Relaxed structures from a DFT study of C on Hf's site near the interface of amorphous HfO2 on amorphous SiO2

They can include metastable forms and reference structures, such as a clean host or a free molecule. Learned potentials proposed many of the starting structures, and made any amorphous part.

A periodic cell (CHf39O150Si35, charge -4), relaxed in r2SCAN:
225
Lattice="11 0 0 0 11 0 0 0 24.3671" pbc="T T T"
Si 8.058 2.471 0.191
Hf 7.765 7.429 0.202
O 1.067 3.441 0.488
O 0.716 9.009 0.471
Hf 4.075 7.517 1.003
C 5.03 10.665 0.968
O 7.248 1.359 1.057
O 9.348 2.944 1.068
Hf 10.589 4.746 1.157
O 6 7.86 1.261
O 4.594 1.057 1.47
O 8.573 5.87 1.492
O 8.773 8.64 1.47
Hf 0.201 10.648 1.488
O 2.128 0.291 1.588
Hf 7.256 10.226 1.598
Hf 2.577 2.296 1.838
O 9.243 0.129 2.011
O 0.623 5.981 2.329
O 2.997 8.781 2.376
O 3.296 6.417 2.539
O 4.34 3.387 2.591
Hf 3.748 10.561 2.796
O 0.295 1.486 2.895
Hf 5.823 2.02 2.865
O 7.494 3.098 3.035
O 0.188 9.116 2.977
O 5.958 0.004 3.085
Hf 9.313 1.898 3.051
O 9.842 4.218 3.215
Hf 7.923 5.058 3.222
O 1.708 3.612 3.304
Hf 1.633 7.651 3.397
Hf 9.328 8.351 3.386
O 7.517 9.233 3.482
Hf 3.991 5.031 3.743
O 5.983 5.502 3.692
O 2.97 1.301 3.781
O 8.224 0.652 4.327
Hf 0.42 4.955 4.335
O 8.28 6.74 4.397
O 10.792 7.024 4.409
Hf 1.341 1.968 4.757
O 2.164 5.952 4.754
O 4.421 9.918 4.766
O 5.647 1.652 4.882
Hf 6.472 10.196 4.891
O 10.05 2.369 5.092
O 2.087 8.634 5.162
O 9.511 9.116 5.325
O 0.368 0.225 5.441
O 3.959 3.861 5.436
O 7.625 4.45 5.517
O 4.451 6.328 5.573
O 6.118 8.238 5.553
Hf 6.519 6.292 5.665
O 1.323 3.773 5.802
Hf 9.298 0.319 5.956
O 10.22 5.241 6.09
Hf 4.027 8.383 6.1
Hf 9.798 7.256 6.197
Hf 4.508 2.148 6.378
O 2.511 1.546 6.532
Hf 9.085 3.566 6.491
Hf 2.756 5.093 6.63
Hf 0.984 9.811 6.678
O 7.391 10.582 6.675
O 8.447 1.761 7.111
O 8.035 6.764 7.1
O 0.404 7.891 7.25
O 2.831 9.646 7.383
O 4.944 0.415 7.472
O 3.2 6.93 7.564
O 9.98 10.207 7.582
O 5.968 2.776 7.698
O 5.07 8.679 7.897
O 3.429 3.588 7.994
O 0.046 2.911 8.054
O 1.265 5.428 8.092
O 5.792 5.668 8.116
Hf 6.858 0.856 8.162
O 1.05 0.188 8.393
Hf 1.826 2.022 8.38
O 8.825 4.139 8.466
Hf 1.676 7.35 8.836
Hf 7.78 5.905 8.925
Hf 4.024 10.27 8.938
Hf 10.838 4.51 9.221
Hf 5.107 3.91 9.259
Hf 4.889 7.288 9.296
O 9.747 6.354 9.379
O 3.365 1.201 9.501
Hf 10.311 10.583 9.504
O 8.46 0.981 9.594
O 6.129 10.356 9.57
O 3.196 8.438 9.714
O 0.453 8.832 9.732
O 6.932 7.468 9.83
O 3.792 5.717 9.974
O 5.968 2.09 10.131
O 6.903 4.497 10.192
O 1.419 3.494 10.301
Hf 8.004 2.759 10.505
O 1.078 6.229 10.565
O 9.078 9.173 10.564
O 0.039 0.869 10.811
O 9.849 3.579 10.89
Hf 10.386 7.572 10.941
Hf 7.094 9.272 10.919
O 4.016 3.562 11.055
O 5.161 8.261 11.318
O 3.912 10.518 11.286
Hf 4.259 1.592 11.371
Hf 2.581 4.976 11.416
Hf 0.31 2.492 11.794
O 9.023 6.559 12.086
Si 4.205 9.232 12.204
O 7.315 10.748 12.197
O 2.41 1.804 12.337
O 7.914 2.281 12.394
O 0.314 7.992 12.625
O 5.458 1.495 12.944
Si 7.017 1.086 13.032
O 0.971 4.25 12.959
O 3.447 5.83 13.011
O 7.271 8.165 13.05
O 2.953 8.612 13.04
Si 8.41 7.054 13.459
O 5.182 9.692 13.458
O 0.297 1.752 13.687
Si 1.844 1.352 13.805
O 2.021 10.79 14.042
Si 0.053 7.625 14.153
Si 6.144 8.627 14.173
O 9.589 4.113 14.324
O 7.707 5.894 14.341
Si 0.192 4.533 14.373
Si 4.29 5.996 14.356
O 5.329 7.261 14.427
O 9.462 7.839 14.432
Si 2.358 9.28 14.401
O 7.469 0.847 14.582
O 5.062 4.581 14.617
O 0.374 6.117 14.588
O 2.732 2.141 14.892
O 1.037 8.578 15.007
Si 8.397 4.738 15.243
O 6.999 9.337 15.362
O 3.442 9.265 15.609
O 3.411 6.242 15.72
O 7.194 3.793 15.833
O 0.705 3.884 15.764
Si 7.599 10.818 15.794
Si 5.568 3.898 15.997
O 4.878 2.453 16.301
Si 3.326 1.982 16.378
O 9.119 10.882 16.396
O 9.174 5.391 16.503
O 0.21 1.487 16.83
O 3.015 0.491 16.893
O 6.692 0.291 17.042
Si 0.835 2.984 17.086
Si 3.303 9.921 17.08
O 5.028 4.839 17.225
Si 4.13 6.204 17.178
O 2.434 2.911 17.369
O 5.185 7.407 17.421
Si 9.943 0.727 17.52
O 2.262 9.038 17.945
O 4.653 9.889 17.895
Si 8.853 5.794 18.031
O 7.459 6.545 18.066
O 9.078 1.919 18.238
Si 6.1 10.414 18.249
O 3.007 6.444 18.311
O 0.099 3.561 18.416
O 6.96 9.062 18.501
O 10.001 6.753 18.594
Si 6.344 7.561 18.552
O 10.416 10.759 18.721
O 8.668 4.44 18.879
Si 2.515 7.838 19.031
Si 9.655 3.192 19.087
O 5.961 0.321 19.549
O 1.158 7.487 19.751
O 5.844 7.177 20.034
Si 10.591 7.334 19.988
O 3.574 8.377 20.122
Si 9.915 10.387 20.239
O 9.982 8.786 20.336
O 8.364 10.788 20.412
Si 7.009 0.589 20.739
O 9.725 2.941 20.687
O 7.276 2.167 20.754
Si 4.679 7.665 21.084
O 10.267 6.303 21.176
O 10.764 0.209 21.318
Si 8.4 2.915 21.645
O 3.965 6.404 21.756
O 7.806 4.369 21.964
O 6.349 0.158 22.114
O 5.336 8.737 22.082
O 1.325 1.97 22.516
O 5.163 4.249 22.537
O 2.482 4.383 22.636
O 0.821 7.685 22.633
Si 0.652 0.478 22.677
Si 10.458 6.806 22.74
O 1.699 10.227 22.669
Si 3.877 5.212 22.874
O 8.596 2.107 23.042
Si 5.85 9.943 23.049
Si 6.636 4.65 23.078
O 9.172 7.634 23.176
O 6.689 6.187 23.436
Si 2.001 3.084 23.504
Si 1.596 8.822 23.519
O 10.602 5.539 23.742
O 3.065 8.295 23.868
O 7.128 9.466 23.939
O 10.832 0.475 24.048
O 4.651 10.511 23.98
O 3.243 2.514 24.32
O 7.015 3.711 24.364
O 3.996 5.778 24.363

A periodic cell (CHf39O150Si35, charge -3, net moment 1 μB), relaxed in r2SCAN:
225
Lattice="11 0 0 0 11 0 0 0 24.3671" pbc="T T T"
O 7.059 3.816 0.024
Si 7.99 2.489 0.194
Hf 8.047 7.375 0.153
O 5.319 9.911 0.234
O 0.785 9.017 0.432
O 1.138 3.394 0.499
C 2.713 10.894 0.54
Hf 4.313 7.748 0.915
O 7.035 1.41 0.979
O 9.303 2.903 1.087
Hf 10.661 4.674 1.193
O 6.338 7.893 1.32
O 1.923 0.397 1.401
O 9.042 8.748 1.407
Hf 10.854 10.54 1.4
Hf 7.239 10.018 1.45
O 8.746 5.936 1.567
O 4.264 1.261 1.798
O 8.983 0.183 1.86
Hf 2.713 2.555 1.886
O 0.706 5.973 2.297
O 3.108 8.934 2.328
O 3.482 6.612 2.493
O 4.388 3.585 2.62
Hf 5.837 2.002 2.738
O 5.86 10.827 2.809
O 0.085 1.212 2.91
Hf 9.242 1.899 3.034
O 7.441 3.182 3.02
O 0.236 9.14 2.952
Hf 3.742 10.691 2.951
O 1.466 3.511 3.244
O 9.857 4.199 3.24
Hf 7.976 5.092 3.255
Hf 1.724 7.703 3.325
Hf 9.393 8.31 3.376
O 7.586 9.21 3.384
O 6.091 5.686 3.719
O 2.71 1.226 3.769
Hf 4.142 5.248 3.764
O 8.137 0.65 4.276
Hf 0.445 5.013 4.316
O 10.886 7.061 4.392
O 8.374 6.76 4.457
O 5.525 1.524 4.702
O 2.252 5.953 4.653
Hf 1.173 1.963 4.769
O 4.434 10.001 4.782
Hf 6.496 10.207 4.763
O 9.995 2.334 5.08
O 2.151 8.656 5.096
O 9.52 9.125 5.28
O 4 3.889 5.367
O 0.318 0.211 5.469
O 7.646 4.482 5.514
O 6.132 8.285 5.486
O 4.512 6.354 5.61
Hf 6.583 6.349 5.724
O 1.331 3.816 5.753
Hf 9.249 0.299 5.936
O 10.225 5.259 6.055
Hf 4.048 8.411 6.102
Hf 9.823 7.268 6.183
Hf 4.482 2.149 6.289
O 2.478 1.586 6.484
Hf 9.096 3.576 6.501
Hf 2.776 5.092 6.6
O 7.327 10.606 6.591
Hf 0.98 9.828 6.696
O 8.432 1.762 7.09
O 8.077 6.824 7.133
O 0.431 7.906 7.223
O 2.844 9.677 7.357
O 4.915 0.453 7.457
O 3.175 6.955 7.503
O 5.952 2.787 7.598
O 9.931 10.204 7.566
O 3.434 3.59 7.939
O 5.085 8.677 7.88
O 0.043 2.936 7.996
Hf 6.83 0.875 8.134
O 1.278 5.428 8.061
O 5.831 5.695 8.088
O 1.019 0.202 8.352
Hf 1.816 2.031 8.357
O 8.833 4.164 8.444
Hf 1.686 7.347 8.825
Hf 4.036 10.282 8.929
Hf 7.802 5.925 8.953
Hf 5.123 3.914 9.199
Hf 10.853 4.52 9.206
Hf 4.907 7.303 9.305
O 9.772 6.358 9.378
O 3.334 1.197 9.476
O 6.134 10.363 9.544
Hf 10.286 10.593 9.493
O 8.453 0.984 9.572
O 3.205 8.445 9.683
O 0.449 8.835 9.703
O 6.942 7.485 9.839
O 3.792 5.731 9.93
O 5.964 2.094 10.045
O 6.906 4.493 10.166
O 1.42 3.493 10.269
Hf 8.001 2.752 10.506
O 1.091 6.221 10.542
O 9.085 9.191 10.574
O 0.04 0.883 10.775
O 9.846 3.574 10.861
Hf 10.398 7.581 10.941
Hf 7.1 9.299 10.927
O 4.025 3.574 10.992
Hf 4.236 1.607 11.339
O 5.165 8.279 11.303
O 3.916 10.527 11.256
Hf 2.593 4.982 11.401
Hf 0.312 2.498 11.781
O 8.994 6.596 12.058
Si 4.207 9.25 12.192
O 7.309 10.783 12.192
O 2.41 1.822 12.316
O 7.891 2.301 12.394
O 0.348 7.93 12.617
O 5.433 1.524 12.899
Si 6.987 1.111 13.038
O 0.968 4.251 12.95
O 3.457 5.831 12.993
O 2.958 8.624 13.018
O 7.28 8.21 13.065
O 5.184 9.721 13.438
Si 8.41 7.079 13.453
O 0.299 1.746 13.662
Si 1.851 1.362 13.791
O 2.039 10.801 14.016
Si 0.079 7.601 14.156
Si 6.135 8.659 14.179
O 9.583 4.137 14.302
O 7.711 5.923 14.341
Si 4.293 6.014 14.347
Si 0.193 4.521 14.378
O 5.322 7.287 14.401
O 9.488 7.837 14.415
Si 2.367 9.29 14.386
O 7.376 0.883 14.603
O 5.074 4.606 14.609
O 0.404 6.1 14.617
O 2.735 2.162 14.871
O 1.049 8.584 14.987
Si 8.406 4.765 15.242
O 6.956 9.38 15.383
O 3.453 9.273 15.589
O 3.42 6.263 15.713
O 0.665 3.826 15.763
O 7.202 3.825 15.836
Si 7.564 10.859 15.818
Si 5.575 3.923 15.993
O 4.886 2.474 16.28
O 9.11 10.924 16.333
Si 3.335 2.004 16.358
O 9.206 5.402 16.497
O 3.043 0.508 16.861
O 0.221 1.437 16.897
O 6.738 0.325 17.129
Si 0.827 2.951 17.103
Si 3.333 9.943 17.056
O 5.022 4.852 17.223
Si 4.139 6.227 17.174
O 2.433 2.914 17.357
O 5.217 7.413 17.409
Si 9.896 0.714 17.523
O 4.695 9.899 17.844
O 2.296 9.084 17.946
Si 8.892 5.808 18.027
O 7.499 6.558 18.048
O 9.051 1.932 18.219
O 3.026 6.493 18.313
Si 6.117 10.41 18.298
O 0.1 3.538 18.436
Si 6.374 7.557 18.542
O 6.987 9.059 18.515
O 10.041 6.764 18.605
O 10.224 10.687 18.722
O 8.689 4.461 18.882
Si 2.56 7.895 19.038
Si 9.64 3.185 19.085
O 5.911 0.211 19.661
O 1.199 7.579 19.766
O 5.875 7.156 20.023
Si 10.642 7.335 19.998
O 3.643 8.422 20.12
Si 9.83 10.35 20.276
O 9.987 8.752 20.419
O 8.283 10.688 20.6
O 9.653 2.894 20.679
O 7.185 2.075 20.848
Si 6.916 0.493 20.89
Si 4.72 7.655 21.074
O 10.723 0.278 21.239
O 10.424 6.228 21.151
Si 8.341 2.87 21.647
O 3.944 6.409 21.71
O 7.784 4.348 21.932
O 5.419 8.626 22.153
O 6.217 0.085 22.277
O 1.391 1.894 22.55
O 1.554 10.073 22.468
Si 0.631 0.418 22.598
O 5.188 4.332 22.593
O 2.518 4.406 22.703
Si 10.66 6.633 22.727
O 1.061 7.44 22.727
Si 3.894 5.29 22.897
O 8.546 2.103 23.069
Si 6.679 4.715 23.076
O 9.454 7.564 23.177
Si 6.039 9.738 23.17
O 6.839 6.255 23.415
Si 2.059 3.05 23.496
Si 1.652 8.772 23.473
O 10.641 5.352 23.725
O 3.17 8.417 23.831
O 7.524 9.339 23.755
O 10.778 0.391 23.958
O 3.329 2.545 24.322
O 4.1 5.969 24.34

A periodic cell (CHf39O150Si35, charge -2), relaxed in r2SCAN:
225
Lattice="11 0 0 0 11 0 0 0 24.3671" pbc="T T T"
O 6.876 3.583 0.006
O 3.178 2.662 0.135
C 4.213 0.151 0.205
Si 7.926 2.348 0.174
Hf 7.883 7.284 0.157
O 5.304 10.305 0.155
O 0.893 3.26 0.453
O 0.918 9.005 0.517
Hf 4.211 7.478 0.859
O 7.05 1.204 0.989
O 9.205 2.803 1.081
Hf 10.507 4.622 1.108
O 6.128 7.991 1.196
O 4.019 0.664 1.415
O 8.565 5.714 1.425
Hf 0.177 10.63 1.434
O 8.831 8.532 1.464
Hf 7.309 10.026 1.54
Hf 2.292 2.146 1.871
O 9.15 0.053 1.965
O 3.18 8.828 2.089
O 0.581 5.903 2.24
O 3.37 6.412 2.416
O 4.326 3.222 2.605
O 0.267 1.441 2.838
Hf 5.752 1.87 2.761
O 0.235 9.141 2.935
O 5.687 10.739 2.891
Hf 9.275 1.833 3.028
O 7.387 2.978 3.005
Hf 1.712 7.619 3.136
O 9.817 4.115 3.203
Hf 7.902 4.951 3.2
O 1.636 3.535 3.316
Hf 3.564 10.323 3.322
Hf 9.388 8.366 3.395
O 7.543 9.233 3.41
O 5.978 5.479 3.609
Hf 4.009 4.969 3.651
O 2.801 1.139 3.785
O 8.149 0.614 4.299
Hf 0.411 4.997 4.258
O 8.32 6.704 4.278
O 10.892 7.1 4.368
O 2.201 5.958 4.612
O 2.583 8.731 4.594
O 5.603 1.554 4.749
Hf 1.229 1.986 4.816
Hf 6.518 10.226 4.845
O 10.019 2.278 5.104
O 4.505 10.168 5.128
O 9.395 9.121 5.333
O 3.907 3.817 5.351
O 7.647 4.44 5.439
O 6.089 8.24 5.421
O 0.335 0.174 5.524
O 4.495 6.264 5.553
Hf 6.557 6.292 5.586
O 1.28 3.822 5.762
Hf 9.223 0.327 5.978
O 10.203 5.273 5.98
Hf 4.074 8.356 6.096
Hf 9.852 7.284 6.164
Hf 4.486 2.118 6.298
O 2.453 1.584 6.546
Hf 9.108 3.587 6.487
Hf 2.752 5.125 6.549
O 7.318 10.63 6.662
O 8.044 6.796 7.018
Hf 0.859 10.065 7.049
O 8.394 1.807 7.103
O 0.459 8.026 7.133
O 3.158 6.982 7.449
O 2.777 9.665 7.36
O 4.907 0.494 7.518
O 5.915 2.831 7.594
O 9.87 10.335 7.686
O 3.407 3.659 7.943
O 5.072 8.712 7.883
O 0.028 3.001 8
O 1.239 5.495 8.002
O 5.8 5.734 8.1
Hf 6.806 0.936 8.191
Hf 1.845 2.195 8.414
O 8.828 4.232 8.406
O 0.956 0.378 8.589
Hf 1.671 7.405 8.774
Hf 7.78 5.986 8.882
Hf 4.018 10.302 8.93
Hf 5.111 3.97 9.204
Hf 10.827 4.596 9.196
O 9.761 6.45 9.288
Hf 4.908 7.336 9.312
O 3.337 1.248 9.479
O 8.447 1.063 9.612
O 0.413 8.901 9.627
O 6.114 10.403 9.575
O 3.187 8.455 9.672
Hf 10.168 10.723 9.655
O 6.945 7.543 9.81
O 3.783 5.766 9.921
O 5.968 2.154 10.05
O 6.906 4.561 10.148
O 1.401 3.527 10.259
Hf 7.982 2.843 10.549
O 1.067 6.253 10.487
O 9.064 9.24 10.624
O 9.836 3.66 10.861
Hf 10.395 7.627 10.899
O 10.888 0.891 11.035
O 4.008 3.618 10.997
Hf 7.067 9.323 10.963
O 3.892 10.557 11.248
Hf 4.21 1.645 11.347
O 5.139 8.305 11.298
Hf 2.591 5.04 11.406
Hf 0.288 2.591 11.836
O 8.981 6.631 11.989
Si 4.186 9.283 12.192
O 7.32 10.842 12.181
O 2.385 1.881 12.317
O 7.856 2.382 12.424
O 0.352 7.927 12.579
O 5.417 1.545 12.896
Si 6.977 1.156 13.042
O 0.982 4.337 12.957
O 3.465 5.883 12.989
O 7.258 8.225 13.029
O 2.934 8.673 13.018
Si 8.399 7.091 13.394
O 5.186 9.744 13.422
O 0.314 1.874 13.727
Si 1.851 1.43 13.811
O 2.018 10.863 14.002
Si 0.063 7.641 14.126
Si 6.138 8.683 14.17
O 9.606 4.178 14.303
O 7.708 5.927 14.275
Si 0.211 4.579 14.402
Si 4.292 6.046 14.355
O 5.326 7.317 14.416
O 9.467 7.861 14.352
Si 2.332 9.35 14.376
O 7.385 0.918 14.596
O 5.061 4.631 14.609
O 0.405 6.161 14.636
O 2.769 2.202 14.878
O 0.996 8.661 14.951
Si 8.401 4.797 15.216
O 6.985 9.404 15.353
O 3.41 9.309 15.582
O 3.419 6.297 15.721
O 0.691 3.901 15.79
O 7.202 3.855 15.814
Si 7.588 10.883 15.799
Si 5.576 3.946 15.99
O 4.906 2.492 16.29
O 9.129 10.961 16.327
Si 3.353 2.032 16.372
O 9.17 5.461 16.475
O 3.039 0.538 16.874
O 0.235 1.492 16.876
O 6.745 0.333 17.102
Si 0.85 2.998 17.114
Si 3.312 9.968 17.056
O 5.02 4.871 17.222
Si 4.132 6.243 17.186
O 2.455 2.95 17.365
O 5.213 7.421 17.446
Si 9.929 0.747 17.511
O 4.691 9.901 17.813
Si 8.891 5.83 18.02
O 2.291 9.106 17.963
O 7.497 6.574 18.107
O 9.083 1.942 18.247
O 3.013 6.51 18.321
Si 6.108 10.423 18.261
O 0.125 3.562 18.458
O 6.972 9.079 18.531
O 10.058 6.782 18.571
Si 6.367 7.574 18.577
O 10.295 10.71 18.695
O 8.71 4.476 18.869
Si 2.547 7.909 19.048
Si 9.664 3.209 19.1
O 5.898 0.272 19.597
O 1.19 7.599 19.791
Si 10.626 7.358 19.973
O 5.875 7.189 20.07
O 3.624 8.421 20.15
Si 9.851 10.37 20.233
O 9.957 8.77 20.386
O 8.3 10.749 20.497
O 9.665 2.938 20.704
Si 6.942 0.557 20.781
O 7.198 2.136 20.794
O 10.365 6.264 21.129
Si 4.687 7.638 21.098
O 10.72 0.254 21.253
Si 8.348 2.876 21.657
O 3.931 6.363 21.709
O 7.764 4.326 22.029
O 6.268 0.117 22.179
O 5.379 8.632 22.2
O 1.391 1.851 22.532
O 5.103 4.2 22.503
O 1.542 10.032 22.504
Si 0.64 0.388 22.602
O 2.415 4.309 22.628
Si 10.545 6.639 22.713
Si 3.806 5.156 22.811
O 0.946 7.445 22.794
O 8.515 2.025 23.045
Si 6.556 4.574 23.103
Si 6.057 9.806 23.067
O 9.276 7.496 23.168
Si 1.961 3.015 23.527
O 6.625 6.102 23.534
Si 1.663 8.735 23.489
O 3.566 0.303 23.586
O 10.559 5.327 23.665
O 3.207 8.363 23.772
O 7.411 9.364 23.823
O 10.83 0.367 23.99
O 3.944 5.749 24.288

A periodic cell (CHf39O150Si35, charge -2), relaxed in r2SCAN:
225
Lattice="11 0 0 0 11 0 0 0 24.3671" pbc="T T T"
O 7.142 3.366 0.104
Hf 8.054 7.209 0.143
O 5.202 9.741 0.087
Si 8.245 2.156 0.214
O 0.892 8.893 0.359
C 3.894 1.987 0.504
O 1.382 3.159 0.497
O 5.074 1.62 0.694
Hf 4.276 7.616 0.807
O 7.579 0.949 1.135
O 9.549 2.688 1.064
Hf 10.702 4.607 1.101
O 6.252 7.777 1.327
O 8.83 5.643 1.359
O 8.806 8.607 1.431
Hf 6.929 9.75 1.389
Hf 0.5 10.551 1.369
O 2.274 0.341 1.888
O 3.216 8.866 2.089
O 0.683 5.962 2.179
Hf 2.489 2.422 2.259
O 3.517 6.489 2.43
O 9.833 10.918 2.505
Hf 5.97 1.91 2.66
O 4.481 3.23 2.738
O 5.401 10.812 2.728
O 7.598 3.036 2.907
O 0.506 9.123 2.85
Hf 9.422 1.847 3.079
O 0.517 1.926 3.083
Hf 1.842 7.591 3.128
O 2.092 4.093 3.216
O 9.958 4.161 3.21
Hf 8.019 5.034 3.177
Hf 9.505 8.825 3.3
O 7.482 9.454 3.304
Hf 3.432 10.382 3.391
O 6.068 5.478 3.547
Hf 4.012 5.037 3.721
O 2.904 1.356 4.148
Hf 0.456 5.142 4.235
O 8.318 6.873 4.198
O 8.12 0.726 4.272
O 10.863 7.218 4.26
O 2.639 8.81 4.583
O 5.705 1.547 4.653
O 2.211 6.124 4.717
Hf 6.451 10.387 4.772
Hf 1.129 1.939 5.088
O 9.983 2.263 5.157
O 4.445 10.351 5.205
O 7.717 4.531 5.345
O 6.022 8.379 5.315
O 9.332 9.263 5.306
Hf 6.592 6.436 5.407
O 3.934 3.844 5.472
O 4.543 6.331 5.502
O 0.279 0.161 5.674
O 1.265 3.867 5.665
O 10.206 5.353 5.916
Hf 9.117 0.379 6.02
Hf 9.77 7.348 6.01
Hf 4.383 1.952 6.09
Hf 4.066 8.426 6.101
Hf 9.1 3.657 6.463
Hf 2.741 5.145 6.598
O 7.21 10.721 6.609
O 2.39 1.609 6.708
O 7.984 6.84 6.948
O 8.29 1.906 7.101
O 0.35 8.041 7.093
Hf 0.72 10.064 7.255
O 3.15 7.01 7.435
O 2.666 9.679 7.411
O 4.817 0.516 7.535
O 5.733 2.819 7.531
O 9.706 10.41 7.754
O 0.008 3.075 7.948
O 5.028 8.751 7.885
O 1.168 5.552 7.972
O 3.246 3.77 8.082
Hf 6.694 1.03 8.184
O 5.706 5.747 8.153
O 8.806 4.322 8.34
Hf 1.795 2.25 8.544
O 0.814 0.459 8.728
Hf 1.624 7.436 8.734
Hf 7.705 6.023 8.828
Hf 3.971 10.319 8.954
Hf 5.035 3.974 9.156
Hf 10.759 4.66 9.184
O 9.671 6.482 9.32
Hf 4.851 7.351 9.312
O 3.285 1.249 9.521
O 0.346 8.941 9.543
O 8.366 1.14 9.618
O 6.065 10.443 9.573
O 3.133 8.476 9.679
Hf 10.018 10.825 9.724
O 6.898 7.583 9.782
O 3.706 5.818 9.941
O 5.907 2.185 10.035
O 6.875 4.579 10.116
O 1.304 3.551 10.286
O 0.999 6.286 10.45
Hf 7.897 2.883 10.605
O 9.008 9.275 10.653
O 9.755 3.699 10.845
Hf 10.348 7.669 10.878
O 3.936 3.634 10.99
Hf 6.999 9.345 10.955
O 10.72 0.923 11.165
O 5.096 8.318 11.298
O 3.858 10.573 11.269
Hf 4.142 1.672 11.374
Hf 2.53 5.068 11.384
Hf 0.187 2.644 11.876
O 8.959 6.654 11.984
Si 4.143 9.291 12.198
O 7.258 10.871 12.172
O 2.298 1.873 12.31
O 7.77 2.417 12.479
O 0.314 7.923 12.572
O 5.349 1.554 12.923
O 3.422 5.902 12.949
O 0.958 4.356 12.96
O 7.22 8.226 13.027
O 2.887 8.679 13.011
Si 6.908 1.16 13.066
Si 8.368 7.098 13.387
O 5.147 9.736 13.431
Si 1.776 1.421 13.806
O 0.254 1.909 13.762
O 1.915 10.849 13.993
Si 0.019 7.632 14.119
O 9.577 4.148 14.221
Si 6.094 8.663 14.167
O 7.689 5.916 14.26
Si 4.254 6.024 14.308
Si 0.172 4.57 14.397
O 5.289 7.29 14.392
O 9.427 7.869 14.354
Si 2.276 9.346 14.368
O 5.012 4.598 14.544
O 7.32 0.886 14.613
O 0.34 6.151 14.646
O 2.722 2.162 14.871
O 0.96 8.635 14.957
Si 8.366 4.737 15.149
O 6.931 9.37 15.365
O 3.37 9.315 15.562
O 7.156 3.797 15.723
O 3.364 6.252 15.664
O 0.637 3.87 15.778
Si 7.544 10.845 15.805
Si 5.535 3.905 15.919
O 4.86 2.46 16.255
O 9.097 10.907 16.301
Si 3.307 2.002 16.363
O 9.167 5.306 16.433
O 3.005 0.515 16.893
O 0.198 1.439 16.886
Si 3.289 9.943 17.048
O 6.732 0.293 17.129
Si 0.796 2.959 17.096
Si 4.095 6.197 17.115
O 5.001 4.84 17.153
O 5.16 7.396 17.346
O 2.403 2.923 17.352
Si 9.88 0.689 17.497
O 4.668 9.87 17.801
O 7.48 6.54 17.904
Si 8.844 5.736 17.95
O 2.286 9.056 17.952
O 9.017 1.892 18.198
O 2.977 6.431 18.254
Si 6.083 10.373 18.273
O 0.049 3.532 18.424
Si 6.344 7.499 18.45
O 10.015 6.668 18.519
O 6.932 9.009 18.508
O 10.209 10.648 18.695
O 8.62 4.419 18.857
Si 2.525 7.823 18.996
Si 9.592 3.153 19.056
O 5.864 0.2 19.622
O 1.144 7.536 19.699
O 5.862 6.995 19.905
Si 10.599 7.236 19.912
O 3.607 8.244 20.127
Si 9.764 10.229 20.212
O 9.887 8.627 20.332
O 8.226 10.599 20.521
O 9.64 2.815 20.643
Si 6.873 0.407 20.855
O 7.176 1.98 20.933
Si 4.726 7.436 20.989
O 10.416 6.107 21.058
O 10.64 0.068 21.269
O 4.058 6.127 21.631
Si 8.399 2.717 21.683
O 7.863 4.172 22.107
O 5.457 8.388 22.065
O 6.172 10.913 22.212
O 1.21 1.86 22.397
O 1.663 10.111 22.515
Si 0.584 0.338 22.557
Si 10.697 6.493 22.626
O 0.993 7.457 22.552
O 5.236 4.057 22.74
O 2.606 4.175 22.681
Si 3.965 5.083 22.875
O 8.719 1.865 23.043
Si 6 9.545 23.054
O 9.43 7.294 23.162
Si 6.727 4.401 23.258
Si 1.699 8.688 23.349
Si 2.053 2.829 23.379
O 3.438 1.902 23.639
O 10.872 5.207 23.612
O 3.198 8.26 23.633
O 6.79 5.925 23.688
O 7.446 9.135 23.703
O 10.896 0.348 24.01
O 4.029 5.804 24.296
